Calculated properties

Within PBEsol, a (100)-oriented surface of MgAuBiTe$_3$ in P2$_1$/m, no. 11 (8.4 Å film) (remark: doubtful: the gap is so narrow that the bands may be crossed or inverted) is found to have a calculated E$_g$ of 0.1 eV.